Ru(10-10) surface carrying 8.7 adsorbed bromine atoms per nm², with no termination before adsorption, 0.92 nm² supercell; r²SCAN+rVV10 (remark: from a provisional projection; r2SCAN+rVV10's magnetism here may be an artefact); mean ICOHP of the intact back bonds to Ru before the modification (surface Ru bonded to 1 Br of the added atoms): -1.56 eV; mean ICOHP of the intact back bonds to Ru after the modification (surface Ru bonded to 1 Br of the added atoms): -1.54 eV